DFT results

When Ag at a substitutional site paired with an interstitial H atom in diamond cubic elemental silicon (Fd-3m) (charge +1, spin 1/2, about C1 symmetry, nucleus: Si with 4 Si at 2.35 to 2.36 Å, 3.75 Å from the atom with the most spin) is calculated with HSE06, the N↑ − N↓ in the atom's Voronoi cell is 0.035 electrons, the spin-up minus spin-down s occupation in the atom's PAW sphere is 0.002 electrons, the l = 1 component of the spin population in the atom's PAW sphere is 0.014 electrons and the Nd↑ − Nd↓ in the atom's PAW sphere is 0.001 electrons.